Simulation summary

CaIn2Se3 in P-3m1 by r2SCAN+rVV10, from the optical spectrum -> conduction-electron plasma energy 1.79 eV
TiW3O8 in P63mc by r2SCANh -> calculated direct band gap 1.64 eV, calculated band gap including spin-orbit coupling 1.55 eV, ρ 8.85 g/cm³
SnO2 in Pbca by r2SCAN meta-GGA -> ρ 6.61 g/cm³, decomposition energy ΔEd (compound minus competing phases) 62 meV per atom, cohesive energy 4.79 eV/atom; vs measured: SnO2 (P42/mnm): cohesive energy 1381.1 kJ/mol (atomisation enthalpy at 298 K); SnO2 (cassiterite, P42/mnm): density 7 g/cm³ (synthetic)
Cs2Ag3GaTe4 in Ibam by r2SCAN+rVV10 -> V/N 32.0 Å3/atom